formula	functional	remark	energy of the substitutional Ti above the most stable state of Ti there [eV]	energy of the pair of substitutional Ti and a vacancy on Al sites above the most stable state of Ti there [eV]	energy of the Ti interstitial or interstitialcy above the most stable state of Ti there [eV]
Ti diffusion along the Σ11 (113)[1-10] symmetric tilt grain boundary in fcc Al	r²SCAN	this method missed its lab check	0.00	0.59	1.79